Computed values

Task: estimate the transition-state theory on r²SCAN+rVV10 result for the reaction Si-O + H2 → Si-H + H-O of one molecule with one Si-O bond in a-SiOₓ (x = 1.75, Si40O70 model) (for a single 1.65 Å bond selected for its low transition-state energy, attacked Si coordinated by 3 O and 1 Si, leaving O by 2 Si, Si–O–Si angle 135°) (remark: not checked against measurements; the glass is a bond-switching model; may be several orders of magnitude too high; no tunnelling or back reaction).
Answer: log10 rate coefficient (s⁻¹, molecule already at the bond, 25 °C) -23.5 and log10(r/s⁻¹) for the per-bond rate r at 25 °C and an equilibrium gas pressure of 1 bar -26.0

Q: What does BEEF-vdW + harmonic transition-state theory on rescaled rev-vdW-DF2 geometries and vibrations give for Cl in-diffusion at Ni/Si-terminated NiSi(111) (axes b < a < c, 1.3 Cl atoms/nm², from its most stable site on the surface to that 2.15 to 4.3 Å deep) (remark: not checked against measurements; a whole plane shifted sideways, so it may depend on the slab's size; rough, as the saddle is mainly a motion of other atoms; the saddle leads to a state with a displaced host atom)?
A: The log₁₀ rate constant (s⁻¹) at 200 °C is -62.1, the log₁₀ rate constant (s⁻¹) at 300 °C is -49.2 and the log₁₀ rate constant (s⁻¹) at 400 °C is -40.1.

Task: estimate the transition-state theory on r²SCAN+rVV10 result for the reaction Ga-O + NH3 → Ga-NH2 + H-O of one molecule with one Ga-O bond in vitreous Ga2O3 (attack on the Ga of an GaO4 unit at one 1.78 Å bond chosen for a low saddle point, leaving O shared by 2 Ga with a bridging angle of 140°) (remark: not checked against measurements; a learned potential made the glass; other bonds change too; may be several orders of magnitude too high; the search is unsure in glasses with a metal; the attacked bond doesn't fully break; no tunnelling or back reaction).
Answer: log10 rate coefficient (s⁻¹, molecule already at the bond, 25 °C) 8.2 and log10(r/s⁻¹) for the per-bond rate r at 25 °C and an equilibrium gas pressure of 1 bar 1.0

Task: estimate the BEEF-vdW + harmonic transition-state theory on rescaled rev-vdW-DF2 geometries and vibrations result for penetration of atomic fluorine into the silicon-terminated (011) surface of IrSi (axis convention b < a < c, the least-bound F of an adlayer with θ(F) = 5.1 nm⁻² (4 per cell), other F atoms remaining on the surface, hop from the preferred site 0–2.15 Å deep to the preferred site 2.15–4.3 Å deep) (remark: not checked against measurements; a host atom moved far off its site; a whole plane shifted sideways, so it may depend on the slab's size).
Answer: log₁₀ rate constant (s⁻¹) at 200 °C -4.8, log₁₀ rate constant (s⁻¹) at 300 °C -1.8 and log₁₀ rate constant (s⁻¹) at 400 °C 0.3

Q: What does r²SCAN+rVV10 + harmonic transition-state theory on rescaled rev-vdW-DF2 geometries and vibrations give for outward N diffusion at the (111) surface of ferromagnetic Ni (4.2 N/nm² adlayer (2 per cell), initial state: weakest-bound atom at its most stable site up to 2.15 Å deep, final state: at its most stable surface site, others adsorbed throughout) (remark: not checked against measurements; the saddle leads to a state with another adatom moved)?
A: The log₁₀ rate constant (s⁻¹) at 200 °C is 8.9, the log₁₀ rate constant (s⁻¹) at 300 °C is 9.6 and the log₁₀ rate constant (s⁻¹) at 400 °C is 10.2.

Q: What does rev-vdW-DF2 + harmonic transition-state theory give for near-surface N migration away from the bulk at stepped Ru(10-15) (9.9 N/nm² adlayer (10 per cell), initial state: weakest-bound atom at its most stable site up to 2.15 Å deep, final state: at its most stable surface site, others adsorbed throughout) (remark: not checked against measurements; rough, as the saddle is mainly a motion of other atoms; the saddle leads to a state with another adatom moved)?
A: The log₁₀ rate constant (s⁻¹) at 200 °C is -3.1, the log₁₀ rate constant (s⁻¹) at 300 °C is -0.3 and the log₁₀ rate constant (s⁻¹) at 400 °C is 1.7.

Q: What does r²SCAN+rVV10 + harmonic transition-state theory on rescaled rev-vdW-DF2 geometries and vibrations give for outward diffusion of F at the Si-terminated C49-TiSi2(021) surface (axes a < c < b, 1.2 F atoms/nm², from its most stable site 2.37 to 4.73 Å deep to that up to 2.37 Å deep) (remark: not checked against measurements; the real surface would probably be partly covered by its own adatoms; metastable, as a structure with a displaced host atom lies lower; a lower route may have been missed; almost no barrier, so only a formal rate)?
A: The log₁₀ rate constant (s⁻¹) at 200 °C is 12.8, the log₁₀ rate constant (s⁻¹) at 300 °C is 12.8 and the log₁₀ rate constant (s⁻¹) at 400 °C is 12.8.

Task: estimate the rev-vdW-DF2 + harmonic transition-state theory result for N in-diffusion at Al/Ru-terminated RuAl(110) (5.3 at./nm² of adsorbed N (4 per simulation cell), surface-to-subsurface migration of the weakest-bound atom between its most stable sites, final depth up to 2.15 Å, others as surface spectators) (remark: not checked against measurements).
Answer: log₁₀ rate constant (s⁻¹) at 200 °C -0.7, log₁₀ rate constant (s⁻¹) at 300 °C 1.7 and log₁₀ rate constant (s⁻¹) at 400 °C 3.4

Q: What does BEEF-vdW + harmonic transition-state theory on rescaled rev-vdW-DF2 geometries and vibrations give for inward transport of silicon atoms at the (111)-oriented platinum surface (from the most stable adsorbed state of Si to its most stable absorbed state at depth ≤ 2.15 Å, at 2.1 atoms/nm²) (remark: not checked against measurements; a lower route may have been missed; the saddle leads to a state with a displaced host atom)?
A: The log₁₀ rate constant (s⁻¹) at 200 °C is 5.2, the log₁₀ rate constant (s⁻¹) at 300 °C is 6.4 and the log₁₀ rate constant (s⁻¹) at 400 °C is 7.4.

Q: What does transition-state theory on r²SCAN+rVV10 give for the reaction Zn-O + H2O → Zn-OH + H-O of one molecule with one Zn-O bond in vitreous ZnSnO3 (for one 1.99 Å Zn–O linkage taken as typical, its attacked Zn having 4 bonds to O and its outgoing O bridging 4 Zn at 90°, 109° and 113° to the linkage) (remark: not checked against measurements; a learned potential made the glass; other bonds change too; may be several orders of magnitude too high; the search is unsure in glasses with a metal; includes the molecule's move from another atom, where it may react more easily; rough, as the saddle's unstable mode wasn't resolved; no tunnelling or back reaction)?
A: The log10 rate coefficient (s⁻¹, molecule already at the bond, 25 °C) is -20.2.

Q: What does RPBE + harmonic transition-state theory on rescaled rev-vdW-DF2 geometries and vibrations give for inward diffusion of N at the Si-terminated tetragonal WSi2(112) surface (the most weakly bound atom of an adsorbed layer of 4.8 N atoms/nm² (4 per cell), with the others left on the surface, from its most stable site on the surface to that up to 2.15 Å deep) (remark: not checked against measurements; the saddle leads to a state with a displaced host atom)?
A: The log₁₀ rate constant (s⁻¹) at 200 °C is -7.3, the log₁₀ rate constant (s⁻¹) at 300 °C is -3.7 and the log₁₀ rate constant (s⁻¹) at 400 °C is -1.3.

Q: What does BEEF-vdW + harmonic transition-state theory on rescaled rev-vdW-DF2 geometries and vibrations give for diffusion of subsurface N toward the Al-terminated Al3Ta(110) surface (1.4 × 10¹⁴ N atoms/cm², migration from the most favorable site 2.15–5 Å deep to the most favorable one no deeper than 2.15 Å) (remark: not checked against measurements)?
A: The log₁₀ rate constant (s⁻¹) at 200 °C is 2.1, the log₁₀ rate constant (s⁻¹) at 300 °C is 4.0 and the log₁₀ rate constant (s⁻¹) at 400 °C is 5.3.

Task: estimate the r²SCAN+rVV10 + harmonic transition-state theory on rescaled rev-vdW-DF2 geometries and vibrations result for O in-diffusion at Si/Ti-terminated TiSi(210) (axes b < c < a, the most weakly bound atom of an adsorbed layer of 5.1 O atoms/nm² (5 per cell), with the others left on the surface, from its most stable site on the surface to that up to 2.15 Å deep) (remark: not checked against measurements; the saddle leads to a state with a displaced host atom).
Answer: log₁₀ rate constant (s⁻¹) at 200 °C -7.6, log₁₀ rate constant (s⁻¹) at 300 °C -4.0 and log₁₀ rate constant (s⁻¹) at 400 °C -1.4

Q: What does RPBE + harmonic transition-state theory on rescaled rev-vdW-DF2 geometries and vibrations give for outward diffusion of H at the TiN(100) surface (Γ_H = 9.8 nm⁻² (7 atoms per cell), only the most weakly bound adatom moves, most stable site 2.15–4.3 Å deep → most stable site 0–2.15 Å deep, over-the-barrier only (no tunneling)) (remark: not checked against measurements)?
A: The log₁₀ rate constant (s⁻¹) at 200 °C is 9.5, the log₁₀ rate constant (s⁻¹) at 300 °C is 10.1 and the log₁₀ rate constant (s⁻¹) at 400 °C is 10.6.

Task: estimate the RPBE + harmonic transition-state theory on rescaled rev-vdW-DF2 geometries and vibrations result for inward hopping of N atoms at the Al-terminated (001) facet of θ-CuAl2 (N coverage 5.5 nm⁻² (4 per cell), least strongly bound atom, lowest-energy subsurface site at depth ≤ 2.15 Å → lowest-energy site at depth 2.15–5 Å, others stay on the surface) (remark: not checked against measurements; a whole plane shifted sideways, so it may depend on the slab's size).
Answer: log₁₀ rate constant (s⁻¹) at 200 °C 3.4, log₁₀ rate constant (s⁻¹) at 300 °C 5.1 and log₁₀ rate constant (s⁻¹) at 400 °C 6.3

Task: estimate the BEEF-vdW + harmonic transition-state theory on rescaled rev-vdW-DF2 geometries and vibrations result for inward migration of S at Si-terminated MnP-type RhSi(011) (cell axes b < a < c, 1.3 S per nm², starting at the favoured surface site and ending at the favoured site ≤ 2.15 Å deep) (remark: not checked against measurements; rough, as the saddle is mainly a motion of other atoms; the saddle leads to a state with a displaced host atom).
Answer: log₁₀ rate constant (s⁻¹) at 200 °C -29.5, log₁₀ rate constant (s⁻¹) at 300 °C -22.2 and log₁₀ rate constant (s⁻¹) at 400 °C -17.1

Task: estimate the rev-vdW-DF2 + harmonic transition-state theory result for out-diffusion of oxygen at the (100) face of iridium (O coverage 1.7 nm⁻², lowest-energy subsurface site (depth ≤ 2.15 Å) → lowest-energy adsorption site) (remark: this method missed its lab check; the real surface reconstructs, unlike this one).
Answer: log₁₀ rate constant (s⁻¹) at 200 °C 11.5, log₁₀ rate constant (s⁻¹) at 300 °C 11.7 and log₁₀ rate constant (s⁻¹) at 400 °C 12.0

Q: What does RPBE + harmonic transition-state theory on rescaled rev-vdW-DF2 geometries and vibrations give for inward migration of O at the Si-terminated t-MoSi2(112) surface (9.7 at./nm² of adsorbed O (8 per simulation cell), surface-to-subsurface migration of the weakest-bound atom between its most stable sites, final depth up to 2.15 Å, others as surface spectators) (remark: not checked against measurements; the layer reconstructs the surface, and other reconstructions may be lower; metastable, as a structure with another adatom moved lies lower)?
A: The log₁₀ rate constant (s⁻¹) at 200 °C is -2.5, the log₁₀ rate constant (s⁻¹) at 300 °C is 0.2 and the log₁₀ rate constant (s⁻¹) at 400 °C is 2.1.

Task: estimate the r²SCAN+rVV10 + harmonic transition-state theory on rescaled rev-vdW-DF2 geometries and vibrations result for near-surface N migration away from the bulk at stepped Mo(321) (5.4 N/nm² adlayer (3/cell), weakest-bound atom, 2.15–4.3 Å deep → subsurface ≤ 2.15 Å deep, most stable site of each range, rest on the surface) (remark: not checked against measurements; a whole plane shifted sideways, so it may depend on the slab's size).
Answer: log₁₀ rate constant (s⁻¹) at 200 °C 0.2, log₁₀ rate constant (s⁻¹) at 300 °C 2.5 and log₁₀ rate constant (s⁻¹) at 400 °C 4.0

Q: What does RPBE + harmonic transition-state theory on rescaled rev-vdW-DF2 geometries and vibrations give for N in-diffusion at Al/Ni-terminated NiAl(110) (N coverage 5.7 nm⁻² (4 per cell), least strongly bound atom, lowest-energy subsurface site at depth ≤ 2.15 Å → lowest-energy site at depth 2.15–4.3 Å, others stay on the surface) (remark: not checked against measurements)?
A: The log₁₀ rate constant (s⁻¹) at 200 °C is 12.1, the log₁₀ rate constant (s⁻¹) at 300 °C is 12.3 and the log₁₀ rate constant (s⁻¹) at 400 °C is 12.4.

Task: estimate the r²SCAN+rVV10 + harmonic transition-state theory on rescaled rev-vdW-DF2 geometries and vibrations result for penetration of atomic phosphorus into the silicon-terminated (10-12) surface of TaSi2 (from the most stable adsorbed state of P to its most stable absorbed state at depth ≤ 2.15 Å, at 1.0 atoms/nm²) (remark: not checked against measurements; rough, as the saddle is mainly a motion of other atoms).
Answer: log₁₀ rate constant (s⁻¹) at 200 °C -36.8, log₁₀ rate constant (s⁻¹) at 300 °C -28.2 and log₁₀ rate constant (s⁻¹) at 400 °C -22.1

Task: estimate the transition-state theory on r²SCAN+rVV10 result for the reaction Ta-O + HBr → Ta-Br + H-O of one molecule with one Ta-O bond in vitreous Ta2O5 (at one Ta–O–Ta bridge of 147° chosen for a low-energy transition state and product, scissile bond 1.9 Å, 5 O around the attacked Ta, 2 Ta around the leaving O) (remark: not checked against measurements; a learned potential made the glass; may be several orders of magnitude too high; the search is unsure in glasses with a metal; the attacked bond doesn't fully break; no tunnelling or back reaction).
Answer: log10 rate coefficient (s⁻¹, molecule already at the bond, 25 °C) 9.4 and log10(r/s⁻¹) for the per-bond rate r at 25 °C and an equilibrium gas pressure of 1 bar -5.5

Task: estimate the transition-state theory on r²SCAN+rVV10 result for the reaction Si-O + HBr → Si-Br + H-O of one molecule with one Si-O bond in amorphous SiOCN with 11% H (modelled as Si40O40N18C10H14) (at one 1.67 Å bond picked for a low product, with the attacked Si bonded to 3 O and 1 C, and the leaving O to 2 Si at an angle of 153° to the bond) (remark: not checked against measurements; the glass is a bond-switching model; may be several orders of magnitude too high; rough, as the saddle's unstable mode wasn't resolved; no tunnelling or back reaction).
Answer: log10 rate coefficient (s⁻¹, molecule already at the bond, 25 °C) -15.3 and log10(r/s⁻¹) for the per-bond rate r at 25 °C and an equilibrium gas pressure of 1 bar -15.3

Task: estimate the RPBE + harmonic transition-state theory on rescaled rev-vdW-DF2 geometries and vibrations result for diffusion of subsurface F toward the Si-terminated Mo3Si(110) surface (10.3 F/nm² adlayer (7/cell), weakest-bound atom, 2.15–4.3 Å deep → subsurface ≤ 2.15 Å deep, most stable site of each range, rest on the surface) (remark: not checked against measurements).
Answer: log₁₀ rate constant (s⁻¹) at 200 °C 10.4, log₁₀ rate constant (s⁻¹) at 300 °C 10.8 and log₁₀ rate constant (s⁻¹) at 400 °C 11.2